- breaking of the V-O bond in a cluster model of V2O5, VO(OH)2-OVO(OH)2, by aqueous H2O2 along a pathway that preserves the latter's O-O bond, 3 added explicit waters, c(etchant) = 1 mol/L, via initial addition of the new group to the metal: ωB97M-V/C-PCM//B3LYP-D4 (remark: this method missed its lab check; the change with temperature is unreliable; the metal has fewer neighbors than in many solids, so may react far more easily than its film; the metal may hold too few waters; ωB97M-V's barriers on metals are below measured ones; forms with a further bridge, which can be much lower, were left out) log10 of the Eyring rate per bond in s⁻¹ (80 °C, 1 mol/L of etchant) 2.4
- polar orthorhombic (Pca21) HfO2 with W on 12.5% of the cation sites and compensating vacancies on 6.25% of the cation sites, stress-free, one quasi-random Hf26W4O64 cell: r2SCAN (remark: not checked against measurements) mean optical permittivity 4.76
- gaseous butylamine (BuNH2), C atom (bonded to 2 H and 2 C; C-C 1.52 to 1.53 Å), isolated molecule: r2SCAN on r2SCAN+rVV10 geometries Bader charge of C (ground state) -0.04 e, Bader charge of C (with the core hole, counting its charge) -1.06 e
- amorphous HfO2 surface with an OH density of 6.7 nm⁻², methoxo(methyl)bis(methylcyclopentadienyl)hafnium adsorbed on a full inhibitor layer of trimethoxy(propyl)silane (bound by Si(nPr)(OMe)3 + H* → SiC5H13O2* + CH4O; 2.5 per nm²), less one molecule per cell,, A = 1.19 nm² per cell: transition-state theory on ωB97M-V//r2SCAN+rVV10 (remark: not checked against measurements; one patch of a glass that a learned potential made; with estimated vibrations) Arrhenius activation energy of molecular desorption (250 °C) 1.16 eV, log10 of the rate constant of molecular desorption in s⁻¹ (150 °C) 4.9, log10 of the rate constant of molecular desorption in s⁻¹ (250 °C) 7.6, log10 of the rate constant of molecular desorption in s⁻¹ (350 °C) 9.4
- HZO (HfZrO4) (space group Pc, no. 7), O self-interstitial (O_i), polar orthorhombic phase, Hf and Zr in alternate (001) planes, charge -1, spin 1/2, about C1 symmetry, nucleus: O with 2 Hf at 2.06 to 2.15 Å and 1 Zr at 2.09 Å, 2.51 Å from the atom with the most spin: r2SCAN on HSE06 geometries (remark: this charge is never the stable one) quadrupole coupling eQVzz/h of ¹⁷O 1.69 MHz, net spin on the atom (in its Voronoi cell) 0.030 electrons
- IrAl (space group Pm-3m, no. 221), free-standing 0.44 nm diameter [111] nanowire, Al3Ir3 per period, 6 atoms in total: RPBE on rescaled r2SCAN geometries density of states at the Fermi level 0.904 states/(eV atom)
- amorphous InGaZnO4 quenched at 270 K/ps, Ga atom (neighbours O at 1.80, 1.81, 1.87 and 1.88 Å; nearest metal Zn at 2.91 Å; 2.34 Å from the defect) at interstitial H (charge +1; as a hydroxyl; nearest metals Ga at 2.3 Å, Ga at 2.7 Å, Zn at 2.7 Å, In at 2.8 Å and Zn at 3.0 Å): r2SCAN (remark: such values missed their lab check; a learned potential made the glass) quadrupole coupling C_Q of ⁷¹Ga -10.4 MHz, field-gradient asymmetry η 0.51
- gas-phase ligand-exchange reaction Ga(C2H5)3 + SiH2Cl2 → Ga(C2H5)2Cl + SiH2ClCH2CH3: PW6B95-D3(BJ)//ωB97X-D3(BJ) (remark: not checked against measurements) activation enthalpy at 298 K (from separated reactants, singlet path) 67.5 kJ/mol
- β-gallium oxide, Ni dopant on a Ga site (NiGa), charge -1, spin 1, on the Ga site with 6 O at a mean 2.00 Å, about Cs symmetry, nucleus: Ga with 4 O at 1.80 to 1.88 Å, 3.35 Å from the atom with the most spin, mean of 2 alike: PBEsol on HSE06 geometries quadrupole coupling eQVzz/h of ⁶⁹Ga 18.9 MHz, net spin on the atom (in its Voronoi cell) 0.005 electrons
- amorphous In-Ga-Zn-O (In:Ga:Zn = 2:1:3), H atom (neighbours Zn at 1.62 Å (which has 3 O), Zn at 1.71 Å (3 O); nearest O at 2.58 and 2.71 Å) at an O vacancy holding one H (charge 0; as H on metal; the missing O was bonded to 2 In and 2 Zn; nearest metals Zn at 1.9 Å, In at 2.0 Å, Zn at 2.0 Å, In at 2.5 Å and In at 3.5 Å): r2SCAN (remark: not checked against measurements; a learned potential made the glass; it may ionize in a larger cell; this form is never the stable one in HSE06) isotropic ¹H hyperfine coupling 70.1 MHz, principal ¹H hyperfine value (smallest in size) 68.7 MHz, principal ¹H hyperfine value (middle in size) 69.4 MHz, principal ¹H hyperfine value (largest in size) 72.2 MHz
- (1,5-cyclooctadiene)dimethylplatinum adsorbed on α-cristobalite SiO2(101) with 4.9 single silanols per nm², coverage 0.61 per nm², intact: r2SCAN+rVV10 (remark: this method missed its lab check) adsorption energy (negative if bound) -0.95 eV
- bare RuO2(110): rev-vdW-DF2 d-band centre of top-layer Ru relative to the Fermi level -1.20 eV